Computed values

compound; system; theory; remark; electron affinity from the bulk CBM, averaged over both surfaces [eV]
m-Hf0.5Zr0.5O2 (-111) slab in vacuum (P21/c, 8 cation layers); alternately stacked Hf and Zr planes, 2 F replacing one O at a coverage of 4 substitution(s) per 44 Å² cell on each face; r2SCAN+rVV10; "not checked against measurements; the k-mesh can miss a band edge"; 5.33